Simulation summary

Calculations on rhombohedral Ba3Y4O9 (barium yttrium oxide) (R3) with HSE06 yield an ε∞ of 3.69, a lowest zone-centre optical mode frequency of 39 1/cm, an ω_max(Γ) with LO–TO splitting of 657 1/cm and a mean wavenumber of the polar vibrational modes of 66 1/cm. Calculations on hexagonal Sc-Ru compound Sc5Ru3 (P6_3/mcm) with GGA-PBEsol yield a volumetric mass density of 6.00 g/cc, an energy relative to competing phases of 72 meV per atom and a density of states at the Fermi level of 0.72 per eV per atom.